First-principles data

Q: What does r²SCAN give for MgZn₃O₄ (magnesium zinc oxide) (No. 31)?
A: The hole polaron binding energy (Fröhlich model) is 220 meV and the electron Fröhlich polaron binding energy is 70 meV.

Task: estimate the r²SCAN result for barium magnesium niobium oxide (No. 164).
Answer: hole polaron binding energy (Fröhlich model) 272 meV and electron Fröhlich polaron binding energy 188 meV

Q: What does r²SCAN give for ScGa₃N₄ (scandium gallium nitride) (No. 8)?
A: The hole polaron binding energy (Fröhlich model) is 121 meV and the electron Fröhlich polaron binding energy is 42 meV.

Q: What does r²SCAN give for Ba₃(BO₃)As (No. 194)?
A: The hole polaron binding energy (Fröhlich model) is 109 meV and the electron Fröhlich polaron binding energy is 95 meV.

Task: estimate the r²SCAN result for InGeTe3 (P-31m).
Answer: hole polaron binding energy (Fröhlich model) 10 meV and electron Fröhlich polaron binding energy 8 meV

Q: What does r²SCAN give for BaSr₃Ti₄O₁₂ (barium strontium titanium oxide) (No. 107)?
A: The hole polaron binding energy (Fröhlich model) is 253 meV and the electron Fröhlich polaron binding energy is 171 meV.

Q: What does r²SCAN give for RbAuTe (rubidium gold telluride) (No. 51)?
A: The hole polaron binding energy (Fröhlich model) is 17 meV and the electron Fröhlich polaron binding energy is 17 meV.

Q: What does r²SCAN give for orthorhombic ZnSiN2 (Pna21)?
A: The hole polaron binding energy (Fröhlich model) is 161 meV and the electron Fröhlich polaron binding energy is 69 meV.

Q: What does r²SCAN give for barium metasilicate (No. 166)?
A: The hole polaron binding energy (Fröhlich model) is 324 meV and the electron Fröhlich polaron binding energy is 151 meV.

Task: estimate the r²SCAN result for orthorhombic inverse perovskite Sr₃SiO.
Answer: hole polaron binding energy (Fröhlich model) 17 meV and electron Fröhlich polaron binding energy 15 meV

Task: estimate the r²SCAN result for monoclinic aluminium niobate.
Answer: hole polaron binding energy (Fröhlich model) 403 meV and electron Fröhlich polaron binding energy 284 meV

Q: What does r²SCAN give for Sr₂ZnSbN (No. 11)?
A: The hole polaron binding energy (Fröhlich model) is 26 meV and the electron Fröhlich polaron binding energy is 37 meV.

Q: What does r²SCAN give for Mg₃MoN₄ (magnesium molybdenum nitride) (No. 31)?
A: The hole polaron binding energy (Fröhlich model) is 165 meV and the electron Fröhlich polaron binding energy is 201 meV.

Task: estimate the r²SCAN result for GeSi3 (P-4m2).
Answer: hole polaron binding energy (Fröhlich model) 0.0 meV and electron Fröhlich polaron binding energy 0.0 meV

Q: What does r²SCAN give for Ag2SiS3 (P21/c)?
A: The hole polaron binding energy (Fröhlich model) is 56 meV and the electron Fröhlich polaron binding energy is 22 meV.

Q: What does r²SCAN give for Hf3GeO8 (I-42m)?
A: The hole polaron binding energy (Fröhlich model) is 258 meV and the electron Fröhlich polaron binding energy is 207 meV.

Task: estimate the r²SCAN result for BaAuSeF (No. 67).
Answer: hole polaron binding energy (Fröhlich model) 49 meV and electron Fröhlich polaron binding energy 47 meV

Q: What does r²SCAN give for magnesium tungsten oxide (No. 13)?
A: The hole polaron binding energy (Fröhlich model) is 279 meV and the electron Fröhlich polaron binding energy is 260 meV.

Task: estimate the r²SCAN result for BaBi₂O₆ (barium bismuth oxide) (No. 162).
Answer: hole polaron binding energy (Fröhlich model) 272 meV and electron Fröhlich polaron binding energy 93 meV

Q: What does r²SCAN give for Cu2HgSiS4 (I-42m)?
A: The hole polaron binding energy (Fröhlich model) is 25 meV and the electron Fröhlich polaron binding energy is 11 meV.

Q: What does r²SCAN give for 2H-CuScO2 (P63/mmc)?
A: The hole polaron binding energy (Fröhlich model) is 235 meV and the electron Fröhlich polaron binding energy is 97 meV.

Task: estimate the r²SCAN result for cubic pyrochlore calcium pyrotantalate.
Answer: hole polaron binding energy (Fröhlich model) 324 meV and electron Fröhlich polaron binding energy 191 meV

Q: What does r²SCAN give for double perovskite lanthanum magnesium titanate?
A: The hole polaron binding energy (Fröhlich model) is 260 meV and the electron Fröhlich polaron binding energy is 283 meV.

Task: estimate the r²SCAN result for In₃AlAs₄ (indium aluminum arsenide) (No. 215).
Answer: hole polaron binding energy (Fröhlich model) 9 meV and electron Fröhlich polaron binding energy 3 meV

Task: estimate the r²SCAN result for Al₄Sb₃As (No. 215).
Answer: hole polaron binding energy (Fröhlich model) 7 meV and electron Fröhlich polaron binding energy 5 meV

Q: What does r²SCAN give for barium zirconium borate (No. 148)?
A: The hole polaron binding energy (Fröhlich model) is 399 meV and the electron Fröhlich polaron binding energy is 273 meV.

Task: estimate the r²SCAN result for CaIn₂P₂ (calcium indium phosphide) (No. 194).
Answer: hole polaron binding energy (Fröhlich model) 16 meV and electron Fröhlich polaron binding energy 15 meV

Task: estimate the r²SCAN result for HgCdTe₂ (mercury cadmium telluride) (No. 115).
Answer: hole polaron binding energy (Fröhlich model) 9 meV and electron Fröhlich polaron binding energy 3 meV

Task: estimate the r²SCAN result for stannite CuZn2InS4 (I-42m).
Answer: hole polaron binding energy (Fröhlich model) 33 meV and electron Fröhlich polaron binding energy 14 meV

Task: estimate the r²SCAN result for strontium monoaluminate (No. 4).
Answer: hole polaron binding energy (Fröhlich model) 471 meV and electron Fröhlich polaron binding energy 146 meV

Q: What does r²SCAN give for wurtzite zinc(II) oxide (No. 186)?
A: The hole polaron binding energy (Fröhlich model) is 139 meV and the electron Fröhlich polaron binding energy is 51 meV.

Q: What does r²SCAN give for MgHg2CdS4 (I-42m)?
A: The hole polaron binding energy (Fröhlich model) is 43 meV and the electron Fröhlich polaron binding energy is 20 meV.